Simulation summary

According to r2SCAN+rVV10, the reaction Ge-Se + HCl → Ge-Cl + H-Se of one molecule with one Ge-Se bond in amorphous GeSe (at one 2.4 Å bond picked as typical, with the attacked Ge bonded to 2 Se and 2 Ge, and the leaving Se to 2 Ge at an angle of 96° to the bond, at the transition state) (remark: a learned potential made the glass; other bonds change too; the highest of 2 saddles; the attacked bond doesn't fully break) has a Bader charge on Ge at the site of attack of 0.52 e, a Bader charge on the leaving Se atom of -0.14 e, a Bader charge q of the Cl from the incoming molecule of -0.62 e and a net atomic charge of the transferred H from Bader analysis of 0.02 e.
According to r2SCAN+rVV10, the reaction Ge-Se + H2O → Ge-OH + H-Se of one molecule with one Ge-Se bond in GeSe2 glass (at one 2.39 Å bond picked as typical, with the attacked Ge bonded to 4 Se, and the leaving Se to 2 Ge at an angle of 78° to the bond, with the molecule beside it, before it reacts) (remark: a learned potential made the glass) has a Bader charge on Ge at the site of attack of 0.98 e, a Bader charge on the leaving Se atom of -0.52 e, a Bader charge q of the O from the incoming molecule of -1.23 e and a net atomic charge of the transferred H from Bader analysis of 0.60 e.